DFT results

When TlInBr3 (R3) is calculated with HSE, the a-axis lattice constant is 8.046 Å and the unit-cell parameter c is 20.35 Å.

When a (112̄0)-oriented Al₄PAs₃ surface (#156) (7.9 Å film) is calculated with r²SCAN, the electron affinity (EA) is 3.72 eV.

We ran HSE on a (100)-oriented NbMoN surface (#129) (12.3 Å film) and found that its calculated energy gap is 0.00 eV.

When a neutral Mg antisite on the Zn site in Mg₂ZnSb₂ (#156) (45-atom cell) is calculated with r2SCANh (remark: doubtful), the calculated width of the largest electronic gap close to EF is 0.640 eV and the calculated E_LUMO − E_HOMO is 0.640 eV.

We ran r²SCAN on the (11-20) surface of La2FeSnO6 (R-3) (8.7 Å film) (remark: not the ground state) and found that its net spin moment is 0.47 μB/atom.

We ran r²SCAN on ScZrNi₂ (#225) and found that its N(E) within ~0.4 eV of EF is 0.837 states/eV per atom.

When SrAuAg (#187) is calculated with GGA-PBEsol, the K0 is 52 GPa.

When HfZr5FeNi (Fmm2) is calculated with SOGGA, the net spin moment is 0.04 μB/atom.

We ran GGA-PBEsol on TaTi₃Mo₂ (#123) and found that its N(E) within ~0.4 eV of EF is 1.436 states/eV per atom, its Hill-averaged shear modulus GH is 37.50 GPa, its VRH-averaged elastic modulus E is 104.5 GPa, its single-crystal elastic constant C11 is 261.7 GPa, its single-crystal elastic constant C12 is 121.5 GPa and its single-crystal elastic constant C13 is 122.1 GPa.

We ran r2SCAN+D3(BJ) on the (11-20) surface of SrHOBr (P63mc) (4.1 Å film) and found that its calculated min. direct gap is 4.846 eV.

We ran OFR2 on a neutral Cl interstitial in AlSCl (#11) (48-atom cell) (remark: doubtful) and found that its net spin magnetic moment per cell is 0.000 μ_B and its max. atomic spin moment ms is 0.000 μ_B.

When a Cd dopant on a Sb site (site 3 of 3) in Mo₂Sb₃ (#12) (1 in 18) is calculated with r²SCAN, the ΔE_sub is 0.88 eV.

We ran r2SCAN+D3(BJ) on In₂CdGa₅Se₆S₂ (#8) (far pair) (remark: doubtful: the reference from which the result counts may be unsound) and found that its binding energy Eb of the defect pair (negative for attraction) is 0.108 eV.

We ran HSE on a (101)-oriented Sc₄ZrPd₅ surface (#123) (9.5 Å film) and found that its electron work function is 3.65 eV.

We ran PET-MAD-S 1.6 (machine-learned potential) on SrCuGe (#187) and found that its atomic volume is 23.3 Å³ per atom.

We ran r²SCAN on Al substituting for Ga in Zr4GaSi (I422) (1 in 4) and found that its a-axis lattice constant is 6.666 Å, its unit-cell parameter c is 5.386 Å, its ⟨dNN⟩ (dopant site, 10-fold coordination) is 2.830 Å and its ΔV_atom/V_atom is 0.361 %.